compound & space group & method & computed smallest direct gap [eV] \\
\hline
LiNpO$_4$ & Cmmm & HSE06 & 2.67 \\